Computed values

CsRbHgGeSe4 (I222) by WC => formation energy -0.70 eV per atom
Ru4CuPtAl6 (C2/m) by HSE06 => formation energy -0.96 eV per atom